Computed values

crystal & space group & method & electron effective mass m* [m0] \\
\hline
RuSe2 & P21/m & r²SCAN+rVV10 & 1.20 \\